At the hybrid DFT (HSE06) level, Be on Ga's site next to Fe on Ga's site in wurtzite GaN (space group P63mc) (charge -1, spin 5/2, about C1 symmetry, nucleus: Be with 4 N at 1.82 to 1.84 Å, part of the defect, 3.13 Å from the atom with the most spin) shows a ⁹Be hyperfine tensor principal value of least absolute size of -0.05 MHz, a ⁹Be hyperfine eigenvalue with the intermediate magnitude of -0.15 MHz and a ⁹Be hyperfine eigenvalue with the largest magnitude of -1.17 MHz.

According to hybrid DFT (HSE06), Be on Ga's site next to O on As's site in zinc-blende GaAs (space group F-43m) (charge -1, spin 1/2, about Cs symmetry, nucleus: Be with 1 O at 1.62 Å and 3 As at 2.32 to 2.47 Å, part of the defect, 3.75 Å from the atom with the most spin) (remark: this charge is never the stable one) has a ⁹Be hyperfine tensor principal value of least absolute size of 0.23 MHz, a ⁹Be hyperfine eigenvalue with the intermediate magnitude of -0.38 MHz and a ⁹Be hyperfine eigenvalue with the largest magnitude of 0.44 MHz.